DFT results

Crystal & Space group & System & Functional & Remark & Result \\
\hline
adsorbate-free Rh (111) facet & - & Al atom (in C4H10AlO; bonded to O and C, and to 2 Rh of the surface) of reacted AlMe2(OiPr) (split into C4H10AlO (on Rh) and CH3 (on Rh)), adsorption density 1.01 nm⁻² & r²SCAN on r²SCAN+rVV10 geometries & other products may be lower & ground-state q$_{Bader}$(Al) 2.16 e; Al Bader charge (core-hole state, incl. hole charge) 1.62 e; change in adsorbate Bader electron population from the ground state to the core-hole state (overestimates electron transfer) 1.38 \\
gaseous Co(CO)(PH3) & - & name: carbonyl(phosphine)cobalt & ωB97M-V//ωB97X-D3(BJ) & not checked against measurements; a ground state's spin is unsure; spin-contaminated; a structure keeps a stray imaginary mode & EA (adiabatic) 0.01 eV \\
amorphous HfO$_{2}$ surface with OH at an areal density of 6.7 nm⁻² & - & surface Hf atom (bonded to 6 O, and to O of the adsorbate; 3.0 Å below the adsorbate-free surface's top heavy atom) beside intact adsorbed H2O, adsorption density 0.84 nm⁻² & r²SCAN on r²SCAN+rVV10 geometries & one small patch, and a learned potential made the glass & ground-state q$_{Bader}$(Hf) 2.66 e; Hf Bader charge (core-hole state, incl. hole charge) 2.81 e \\
wurtzite GaN with Sr on 12.5% of the cation sites and Zr on 12.5% of the cation sites & - & stress-free, one quasi-random Ga36Sr6Zr6N48 cell, single domain & HSE & not checked against measurements & C$_{11}$ 253 GPa; C$_{12}$ 119 GPa; C$_{13}$ 103 GPa; C$_{33}$ 253 GPa; C$_{44}$ 68 GPa \\
bare (0001) face of ruthenium & - & inhibitor layer of butyltrihydroxysilane (bound by Si(nBu)(OH)3 → SiC4H11O3* + ½ H2), grafting density 0.6 molecules/nm², 1.57 nm² simulation cell & r²SCAN+rVV10 & - & mean O–Ru bond distance between adsorbate and surface 2.20 angstrom; mean Bader charge summed over the atoms of a molecule's largest adsorbed fragment -0.58 e; shift in the slab cell's dipole moment on inhibitor coverage, relative to the uninhibited surface (positive end towards vacuum counted as positive) 0.48 e Å \\
gas-phase dipolar dissociation e⁻ + ZrCl$_{4}$(PH$_{3}$) → ZrCl$_{4}$⁻ + PH$_{3}$⁺ + e⁻ & - & - & r²SCAN-D4//ωB97X-D3(BJ) & not checked against measurements & reaction threshold energy from thermochemistry at 0 K 8.54 eV \\
gaseous ethylmethylamine (HNEtMe) & - & C atom (bonded to 2 H, N and C), molecule in isolation & r²SCAN+rVV10 & - & minimum bond distance r$_{min}$(C–H) 1.10 angstrom; longest C–H bond 1.11 angstrom; bond length d(C-N) 1.45 angstrom; internuclear distance of the carbon-carbon bond 1.52 angstrom \\
AsGeSe & #52 & Ru$_{\mathrm{i}}$ center & r²SCAN+rVV10 & the spin is unsure; a lower state may be missing & μ_Ru in the PAW sphere at defect charge state q = -1 0.28 μ_B; μ_Ru in the PAW sphere at defect charge state q = -3 0.17 μ_B \\